Computed values

[DFT (r2SCAN)] Cl3Y2 [C2/m]: shear modulus of elasticity = 20 GPa, modulus of elasticity in tension = 49 GPa
[r2SCAN+U] Mo16O44Y [P1]: shear modulus of elasticity = 27 GPa, modulus of elasticity in tension = 65 GPa
[DFT (r2SCAN)] tuite (Ca3O8P2): shear modulus of elasticity = 49 GPa, modulus of elasticity in tension = 129 GPa [expt.: Ca3O8P2 (hexagonal, R3c): Young's modulus = 100 GPa (ceramic)]
[r2SCAN+rVV10] InSbSe [Pnma]: shear modulus of elasticity = 10 GPa, modulus of elasticity in tension = 26 GPa
[DFT (r2SCAN)] FeV3 [Fm-3m]: shear modulus of elasticity = 68 GPa, modulus of elasticity in tension = 175 GPa
[DFT (r2SCAN)] CsS4Sb2 [P-1]: shear modulus of elasticity = 10 GPa, modulus of elasticity in tension = 24 GPa
[DFT (r2SCAN)] Ti5CuBi3 [P63/mcm]: shear modulus of elasticity = 63 GPa, modulus of elasticity in tension = 158 GPa
[r2SCAN+U] GdO3V [Pnma]: shear modulus of elasticity = 90 GPa, modulus of elasticity in tension = 234 GPa
[DFT (r2SCAN)] CNTh2 [R-3m]: shear modulus of elasticity = 88 GPa, modulus of elasticity in tension = 226 GPa
[DFT (r2SCAN)] Sr5(BO3)3Br [C2221]: shear modulus of elasticity = 26 GPa, modulus of elasticity in tension = 70 GPa
[DFT (r2SCAN)] Ge2InLa2 [P4/mbm]: shear modulus of elasticity = 36 GPa, modulus of elasticity in tension = 90 GPa
[DFT (r2SCAN)] GaK2NaP2 [Ibam]: shear modulus of elasticity = 17 GPa, modulus of elasticity in tension = 43 GPa
[DFT (r2SCAN)] ThRu2Ge2 [I4/mmm]: shear modulus of elasticity = 78 GPa, modulus of elasticity in tension = 202 GPa
[DFT (r2SCAN)] N5ScTi4 [R-3m]: shear modulus of elasticity = 195 GPa, modulus of elasticity in tension = 475 GPa
[DFT (r2SCAN)] La2NiCu3 [Imm2]: shear modulus of elasticity = 13 GPa, modulus of elasticity in tension = 37 GPa
[DFT (r2SCAN)] LiO2Ta [P63/mmc]: shear modulus of elasticity = 118 GPa, modulus of elasticity in tension = 290 GPa